Calculated properties

According to DFT-PBEsol, Ti4Ni4In2SbP in I-4 has an average electron effective mass of 0.51 mₑ.

According to DFT (LDA), Ge3Se4O2 in P1 (+1.2% biaxial strain in the (010) plane) has a V/N of 22 Å³ per atom.

At the DFT (r2SCAN) level, SrRhO₃ in Imma, orthorhombic shows a ρ of 6.532 g/cc, an average nearest-neighbor distance of 2.083 Å, a lattice parameter along the a axis of 5.497 Å, a lattice constant b of 7.832 Å, a lattice parameter c of 5.633 Å and an average Rh-site bond length (6 nearest neighbors) of 2.001 Å.

At the HSE03 level, Cu2FeI4 in I-42m shows a net spin moment of 0.0 μB/atom.

At the MEAM (force field) level, Si₅C in I-4m2, tetragonal (+0.75% isotropic strain within the (001) plane) shows an energy relative to the unstrained structure of 1.065 meV/atom and a mean biaxial stress (tension positive) of 1.353 GPa.

At the PET-OMAD-S+D3(BJ) (machine-learned potential) level, Al₅As₂Sb₃ in I-4m2, tetragonal (-1% isotropic strain within the (001) plane) shows an energy relative to the unstrained structure of 1.353 meV/atom and a mean biaxial stress (tension positive) of -0.847 GPa.

At the DFT (r2SCAN) level, Sr₂AgAl in P4/mmm, tetragonal shows a V/N of 30 Å³ per atom.

At the DFT-PBEsol level, K2ZnSnTe4 in I-42m shows a K0 of 20 GPa.